Calculated properties

Compound & Symmetry & Case & Functional & Remark & Result \\
\hline
a-InGaZnO4 at a low density of 5.53 g/cm³ & - & O atom (bonded to 2 In and 1 Ga; 2.76 Å from the defect) at an O vacancy holding one H (charge +1; as H on metal; the missing O was bonded to 3 In and 1 Ga; nearest metals Ga at 1.9 Å, In at 2.5 Å, In at 2.5 Å, In at 2.6 Å and Ga at 3.3 Å) & HSE06 on r²SCAN geometries & such values missed their lab check; a learned potential made the glass & nuclear quadrupole coupling constant C_Q of ¹⁷O 6.93 MHz \\
diamond cubic silicon & - & C–As defect pair (C_i–As_Si), net spin 0 μB at charge +1 and 1 μB at charge 0, in a metastable form at charge 0 & DD-r²SCAN & such values missed their lab check & relaxation energy in charge state +1, from the equilibrium geometry of charge state 0 0.15 eV; Huang–Rhys factor in charge state +1, starting from the geometry of charge state 0 6.2; accepting-mode phonon energy ħΩ for charge state +1, along the +1/0 configuration coordinate 24 meV; relaxation energy in charge state 0, from the equilibrium geometry of charge state +1 0.06 eV; Huang–Rhys factor in charge state 0, starting from the geometry of charge state +1 3.1; accepting-mode phonon energy ħΩ for charge state 0, along the +1/0 configuration coordinate 20 meV \\
Ru(0001) (clean surface) & - & reaction [C4H9S]* + HfCp(OMe)3 → OMe* + [C4H9S]Hf(C5H5)(OMe)2 (HfCp(OMe)3 = (cyclopentadienyl)trimethoxohafnium) at a full inhibitor layer of butanethiol (bound by BuSH → C4H9S* + ½ H2; 5.7 per nm²), less one molecule per cell,, 1.57 nm² cell, gas at 10 Pa & transition-state theory on rev-vdW-DF2//r²SCAN+rVV10 & not checked against measurements; from a constrained structure, not a true saddle; the separated products may be too high; the true top may be higher; with estimated vibrations & log10 of the site-normalized net reaction rate in s⁻¹ at 150 °C, with competing channels neglected -37.0; log10 of the site-normalized net reaction rate in s⁻¹ at 250 °C, with competing channels neglected -31.2; log10 of the site-normalized net reaction rate in s⁻¹ at 350 °C, with competing channels neglected -27.1 \\
non-crystalline SiO2 bearing 4.1 surface OH groups per nm² & - & reaction O-H* + GaMe3 → O-GaMe2* + CH4 (first ligand exchange), 1.45 nm² cell & transition-state theory on HSE06-D3(BJ)//r²SCAN+rVV10 with a ωB97M-V cluster correction & r2SCAN+rVV10 missed its lab check on barriers; one patch of a glass that a learned potential made & log10 of the rate constant (s⁻¹) for reaction from the adsorbed state at 300 °C 9.5; log10 of the rate constant (s⁻¹) for reaction from the adsorbed state at 400 °C 9.9 \\
m-HfO2 (P21/c) & - & clamped to the polar phase's (111) plane at 0% biaxial strain, in its own lowest orientation & HSE06 on r²SCAN+rVV10 geometries & not checked against measurements; the monoclinic phase is strongly distorted & total energy difference with respect to the Pca2_1 ferroelectric film 9.7 meV per formula unit \\
scandium trialuminide & Pm-3m, #221 & vacancy-mediated Al self-diffusion jump, 2.89 Å jump with fractional vector 0.5, 0.5, 0 & LAK + a wind-force scattering model & the same calculation in r2SCAN missed its lab check; its sign is often wrong in transition metals & electron-wind parameter K = ρZ_wind for I ∥ jump vector, counted negative when the wind drives the atom along the electron flow -104 μΩ-cm \\
Mo(110) (clean surface) & - & MoO2Br2 adsorbed on a full inhibitor layer of acetic acid (bound by AcOH → C2H3O* + O* + ½ H2; 3.9 per nm²), less one molecule per cell,, 1.54 nm² cell, gas at 10 Pa & transition-state theory on optB88-vdW//r²SCAN+rVV10 & not checked against measurements; with estimated vibrations & log10 θeq of the intact molecule at 400 °C, neglecting reactions 0.0 \\